Relaxed structures from a DFT study of Si on Sn's site in free-standing monolayer 1T-SnS2

They can include metastable forms and reference structures, such as a clean host or a free molecule. Learned potentials proposed many of the starting structures, and made any amorphous part.

A slab (S72SiSn35, charge -1, net moment 1 μB), relaxed in HSE06:
108
Lattice="21.9573 0 0 -10.9787 19.0156 0 0 0 19" pbc="T T F"
S 16.49 1.048 8.04
S 5.465 1.052 8.041
S 9.129 1.052 8.049
S 12.826 1.052 8.049
S -0.002 4.193 8.045
S 3.635 4.194 8.041
S 7.311 4.213 8.041
S 10.978 4.224 8.045
S 14.642 4.212 8.038
S 18.323 4.192 8.039
S -1.832 7.385 8.05
S 5.471 7.391 8.048
S 9.153 7.401 8.046
S 12.801 7.399 8.043
S 16.484 7.391 8.044
S 10.976 10.566 8.043
S 14.635 10.578 8.049
S 9.15 13.774 8.045
S 12.802 13.776 8.043
S -7.333 16.895 8.046
S 7.326 16.893 8.048
S 1.64 0.955 8.114
S 20.315 0.956 8.114
S 1.832 7.386 8.052
S -3.66 10.556 8.052
S 0 10.56 8.056
S 3.656 10.556 8.056
S 7.321 10.578 8.053
S -5.504 13.746 8.055
S -1.826 13.737 8.057
S 1.824 13.736 8.059
S 5.502 13.746 8.06
S -3.67 16.904 8.056
S -0.002 16.89 8.056
S 3.669 16.902 8.058
S 10.978 17.104 8.113
Si -0.001 0 9.494
Sn 3.597 0.001 9.495
Sn 7.293 0 9.499
Sn 10.978 -0.001 9.502
Sn 14.662 -0.001 9.5
Sn 18.359 -0.001 9.495
Sn 1.799 3.11 9.494
Sn 20.158 3.109 9.493
Sn 5.474 3.158 9.483
Sn 9.143 3.165 9.493
Sn 12.813 3.164 9.492
Sn 16.483 3.157 9.481
Sn -3.646 6.312 9.492
Sn 0 6.314 9.506
Sn 3.646 6.313 9.496
Sn 7.313 6.335 9.492
Sn 10.978 6.338 9.494
Sn 14.643 6.334 9.489
Sn -5.49 9.507 9.496
Sn -1.83 9.499 9.503
Sn 1.829 9.499 9.506
Sn 5.489 9.507 9.502
Sn 9.148 9.516 9.495
Sn 12.807 9.516 9.492
Sn -7.333 12.703 9.499
Sn -3.666 12.681 9.507
Sn -0.001 12.676 9.508
Sn 3.664 12.68 9.512
Sn 7.331 12.702 9.503
Sn 10.977 12.7 9.487
Sn 1.834 15.85 9.511
Sn -9.181 15.905 9.494
Sn -5.506 15.858 9.511
Sn -1.836 15.85 9.509
Sn 5.503 15.857 9.515
Sn 9.178 15.905 9.496
S -0.002 1.909 10.874
S 3.649 2.12 10.944
S 7.306 2.111 10.943
S 10.98 2.125 10.947
S 14.65 2.112 10.942
S 18.313 2.12 10.943
S -1.825 5.237 10.946
S 1.825 5.238 10.948
S 5.474 5.267 10.941
S 9.154 5.279 10.945
S 12.805 5.278 10.942
S 16.484 5.268 10.937
S -3.658 8.436 10.944
S 3.655 8.435 10.949
S 7.322 8.459 10.947
S 10.979 8.456 10.944
S 14.638 8.459 10.943
S -5.507 11.624 10.949
S 9.147 11.63 10.945
S 12.81 11.632 10.943
S 10.981 14.822 10.944
S -9.338 18.058 10.874
S 9.338 18.06 10.875
S 0 8.446 10.953
S -1.826 11.614 10.954
S 1.823 11.613 10.957
S 5.507 11.624 10.954
S -7.347 14.823 10.951
S -3.668 14.802 10.958
S -0.002 14.79 10.957
S 3.668 14.803 10.962
S 7.344 14.822 10.954
S -5.516 17.966 10.953
S -1.851 17.962 10.952
S 1.849 17.964 10.954
S 5.515 17.964 10.955
